The initial uptake of MoCl5 after the inhibitor butylphosphonic acid (100 Pa; a full layer wherever it stays) on amorphous WO3 surface (4.1 OH nm⁻²) representing the native oxide on W compared with the amorphous SiO2 surface (4.1 OH nm⁻²) (precursor supplied at 10 Pa) was studied in transition-state theory on r2SCAN+rVV10 (no better than guessing on published processes) (remark: this method missed its lab check on sticking probabilities; first steps on ideal surfaces, not a film's selectivity; one patch of a glass that a learned potential made; the limits are for a further step that takes 1 s or no time; the slab has a lower form; this approach missed its lab check on selectivity; uptake on SiO2 is rough; uptake on oxidised W is rough), where its lower bound on log10 of the oxidized W:SiO2 uptake-rate ratio at 250 °C equals -0.9, its lower bound on log10 of the oxidized W:SiO2 uptake-rate ratio at 400 °C equals -0.1, its lower bound on log10 of the oxidized W:SiO2 uptake-rate ratio at 550 °C equals 0.4, its upper limit of log10 of the uptake rate on oxidized W over that on SiO2 at 250 °C equals 4.6, its upper limit of log10 of the uptake rate on oxidized W over that on SiO2 at 400 °C equals 4.3 and its upper limit of log10 of the uptake rate on oxidized W over that on SiO2 at 550 °C equals 3.8.